Task: estimate the r2SCAN result for La₂O₃ (No. 164) (A-type structure, in tension along [0001], other stresses relaxed).
Answer: separation of the lanthanum–oxygen neighbours most extended by the load at 0% applied tensile strain 2.449 Å, separation of the lanthanum–oxygen neighbours most extended by the load at 1% applied tensile strain 2.464 Å, separation of the lanthanum–oxygen neighbours most extended by the load at 2.5% applied tensile strain 2.488 Å, separation of the lanthanum–oxygen neighbours most extended by the load at 5% applied tensile strain 2.535 Å, separation of the lanthanum–oxygen neighbours most extended by the load at 7.5% applied tensile strain 2.590 Å and separation of the lanthanum–oxygen neighbours most extended by the load at 10% applied tensile strain 2.663 Å

Q: What does RPBE give for the Si adatom on Si-terminated C54 TiSi2(111) (ideal cut, with a the shortest axis and c the longest) (remark: not checked against measurements; another, rearranged cut of this plane is lower)?
A: The E_f^eff at 300 °C (relative to stoichiometric bulk) is 0.25 eV.